Computed values

## CaZnP (space group No. 12), (100) facet, 9.6 Å slab
DFT (PBEsol) results
work function: 3.2 eV

## V₅Au (space group No. 65), (100) facet, 8.7 Å slab
r2SCAN meta-GGA results
work function: 4.9 eV

## YbNiAl (space group P-62m), (10-10) surface, 22.8 Å film
r2SCAN+rVV10 results
work function: 3.0 eV

## rocksalt GaTe, (001) facet, 11.6 Å slab
DFT (PBEsol) results
work function: 4.5 eV

## Sr₂PdIn₂Sn₄ (space group No. 139), (101) facet, 17.0 Å slab
HSE06 hybrid DFT results
work function: 3.8 eV

## Fe₇Co (space group No. 69), (110) facet, 9.9 Å slab
DFT (PBEsol) results
remark: doubtful
work function: 5.3 eV

## RhTeBr, neutral Te vacancy defect (VTe) in a sheet, supercell size: 36 atoms
HSE06 hybrid DFT results
remark: doubtful
work function: 5.9 eV

## V₅Al₂ (space group No. 12), (001) facet, 6.6 Å slab
DFT (PBEsol) results
work function: 3.6 eV

## PdGeS3, In substituting for Pd in a sheet, 1 in 4
HSE06 hybrid DFT results
remark: doubtful
work function: 5.0 eV

## Hf₆PtTe₂ (space group No. 189), (10-10) facet, 6.6 Å slab
r2SCAN meta-GGA results
work function: 3.9 eV

## Hf₄SiP (space group No. 124), (101) facet, 10.1 Å slab
HSE06 hybrid DFT results
work function: 3.3 eV

## CoNi₂Sn₄ (space group No. 12), (001) facet, 5.0 Å slab
r2SCAN meta-GGA results
work function: 4.2 eV

## Sc₄RhPd₂Au (space group No. 166), (10-10) facet, 6.7 Å slab
DFT (PBEsol) results
work function: 3.5 eV

## TiBi (space group No. 129), sheet, layer count 3
DFT-LDA results
work function: 4.6 eV

## La₃IrPt (space group No. 12), (001) facet, 9.4 Å slab
r2SCAN meta-GGA results
work function: 2.6 eV

## Y₃Fe₄Ga₄ (space group No. 217), (001) facet, 10.9 Å slab
DFT-LDA results
work function: 4.5 eV